[transition-state theory on r²SCAN-D4//PBE0-D3(BJ)] the gas-phase reaction TiEt4 + H2O → TiEt3(OH) + C2H6 (remark: not checked against measurements; the barrier from the reactants' complex may be much higher): log10 of the rate per molecule in s⁻¹ at a co-reactant partial pressure of 100 Pa and 200 °C = 1.0, log10 of the rate per molecule in s⁻¹ at a co-reactant partial pressure of 100 Pa and 300 °C = 1.0, log10 of the rate per molecule in s⁻¹ at a co-reactant partial pressure of 100 Pa and 400 °C = 1.1
[ωB97M-V//ωB97X-D3(BJ)] gas-phase dissociation InMe⁺ → In + CH3⁺ (remark: not checked against measurements): energy of dissociation at 0 K = 4.55 eV
[r²SCAN-D4//ωB97X-D3(BJ)] gas-phase dissociative ionization e⁻ + Al(NMe3) → Al⁺ + NMe3 + 2 e⁻ (remark: not checked against measurements): minimum energy thermochemically required for the reaction at 0 K = 6.86 eV
[r²SCAN ΔSCF] wurtzite ZnO [P63mc], Li on Zn's site next to Mg on Zn's site, charge -1, atom: O with 1 Mg at 1.92 Å, 2 Zn at 1.92 Å and 1 Li at 1.98 Å, 1.9 Å from the defect (remark: such values missed their lab check): O 1s core-level shift relative to the perfect crystal = -1.12 eV, initial-state term of ΔE_B(O 1s) (defective minus perfect crystal) = -1.44 eV, final-state term of the O 1s CLS (referenced to the defect-free bulk) = 0.32 eV
[r²SCAN+rVV10] Si(100)-(2×1) with one H on each dimer atom and adsorbed CF₂, molecularly adsorbed at 0.85 per nm² (remark: at best metastable, as a reacted form is lower in r2SCAN+rVV10): shortest adsorbate-surface F(ads)···H(surf) contact (non-bonded) = 2.70 Å, largest change in d(C–F) from the free to the adsorbed molecule = -0.001 Å
[ωB97M-V/C-PCM//B3LYP-D4] the aqueous cleavage of the Si-O bond of Si(OH)3-OAl(OH)3⁻ (a cluster model of a silicate of Al) by HF, 3 further explicit waters, etchant at 1 mol/L, an alternative to the lowest path found, associative path (remark: this method missed its lab check; the metal has fewer neighbors than in many solids, so may react far more easily than its film; the metal may hold too few waters; forms with a further bridge, which can be much lower, were left out): activation free energy at 25 °C (largest rise from the reactants or any earlier minimum) = 70.9 kJ/mol
[PBEsol ΔSCF on r²SCAN+rVV10 geometries] bare (0001)-oriented ruthenium surface, surface Ru atom (bonded to 9 Ru, and to Cl of the adsorbate; level with the adsorbate-free surface's top heavy atom; one of 6 alike) beside the adsorbed product of the step MoO2Cl* → MoO2* + Cl* (earlier: MoO2Cl2 dissociates at its bond to Cl), surface coverage 0.99 nm⁻² (remark: its lab check passed, but had no case like this; the product may have lower forms): Ru 3d5/2 core-level binding energy relative to E_F (calibrated against one experimental peak) = 279.78 eV, Ru 3d5/2 CLS relative to the substrate component = -0.21 eV
[DFT-LDA] antipolar orthorhombic (Pbca) ZrO2 with Cr on 12.5% of the cation sites and compensating vacancies on 3.12% of the O sites, stress-free, one quasi-random Zr28Cr4O62 cell (remark: not checked against measurements): shortest lattice parameter of the pseudocubic cell = 4.976 Å, median of the three pseudocubic lattice parameters = 4.994 Å, long-axis lattice parameter of the pseudocubic cell = 5.152 Å
[B2GP-PLYP-D3(BJ)//ωB97X-D3(BJ)] gaseous CrOBr, name: bromooxochromium (remark: not checked against measurements; spin-contaminated; a ground state's spin is unsure): adiabatic IE = 8.92 eV
[rev-vdW-DF2 on r²SCAN+rVV10 geometries] amorphous carbon-doped silicon oxide (SiCOH) with a methyl/Si molar ratio of one third (represented by Si₃₀C₁₀O₅₅H₃₀), one HF molecule, guest in the most stable position of one cell, its centre 2.65 Å from the nearest atom of the empty glass, nearest guest–host pair H–O at 1.70 Å (remark: not checked against measurements; the glass is a bond-switching model): energy of solution from the gas phase (negative if energetically favourable) = -0.52 eV
[r²SCAN] monoclinic HfO₂, P at an interstitial site: net atomic charge of P from Bader analysis, defect charge state +5 = 3.76 e, net atomic charge of P from Bader analysis, defect charge state +3 = 2.44 e, net atomic charge of P from Bader analysis, defect charge state +1 = 0.94 e, net atomic charge of P from Bader analysis, defect charge state -1 = -0.28 e, net atomic charge of P from Bader analysis, defect charge state -3 = -1.33 e
[HSE06 on r²SCAN geometries] amorphous In-Zn mixed oxide with a molar In-to-Zn ratio of 2:1, O atom (bonded to 4 In; 2.95 Å from the defect) at an O vacancy holding one H (charge -1; as H on metal; the missing O was bonded to 3 In; nearest metals In at 1.5 Å, In at 2.1 Å, In at 2.4 Å, Zn at 2.4 Å and In at 3.6 Å) (remark: such values missed their lab check; a learned potential made the glass; it may ionize in a larger cell; metals trap two of the electrons, and in HSE06 such forms are almost never as stable as charge +1; includes a lasting rearrangement of the glass): ¹⁷O quadrupolar coupling constant C_Q = -2.18 MHz
[r²SCAN+rVV10] short-circuited RuO₂(110)/P4mm-BaTiO₃(001)/RuO₂(110) heterostructure with O-terminated RuO₂ at both interfaces, 11 cation planes thick, ending in TiO2, rutile RuO2 strained to fit the film, abrupt single-domain model, planes counted from the interface that the polarization points away from (remark: not checked against measurements): out-of-plane polar displacement of cations relative to anions in cation layer 1 = 0.22 Å, out-of-plane polar displacement of cations relative to anions in cation layer 2 = 0.20 Å, out-of-plane polar displacement of cations relative to anions in cation layer 3 = 0.08 Å, out-of-plane polar displacement of cations relative to anions in cation layer 4 = 0.07 Å, out-of-plane polar displacement of cations relative to anions in cation layer 5 = 0.08 Å, out-of-plane polar displacement of cations relative to anions in cation layer 6 = 0.07 Å
[B2GP-PLYP-D3(BJ)//ωB97X-D3(BJ)] gas-phase dissociative ionization e⁻ + In(iPr)2 → In(iPr)⁺ + iPr + 2 e⁻ (remark: not checked against measurements): minimum energy thermochemically required for the reaction at 0 K = 7.28 eV
[r²SCAN ΔSCF on r²SCAN+rVV10 geometries] bare MgO(100), N atom (bonded to 2 C and Hf, and to Mg of the surface; N-C 1.46 Å, N-Hf 2.15 Å, N-surface Mg 2.29 Å; one of 2 alike) of intact adsorbed Hf(NMe2)4, coverage 0.71 per nm² (remark: not checked against measurements): ΔE_B(N 1s) vs. N bonded to 2 C and 1 Hf in Hf(NMe2)4(g) = -0.59 eV, N 1s binding-energy shift excluding final-state relaxation (reference: N bonded to 2 C and Hf in the gas-phase Hf(NMe2)4 precursor) = 0.14 eV, core-hole screening contribution to the N 1s core-level shift with respect to N bound to 2 C and Hf in gas-phase TDMAH = -0.73 eV
[DFT-LDA] wurtzite AlN with La on 8.33% of the cation sites, (0001) film at +1% biaxial strain, one quasi-random Al44La4N48 cell, single domain (remark: not checked against measurements): piezoelectric stress constant e33 = 1.89 C/m², piezoelectric stress constant e31 = -0.61 C/m², piezoelectric stress constant e15 = -0.42 C/m², clamped-film piezoelectric coefficient e31,f = -1.31 C/m²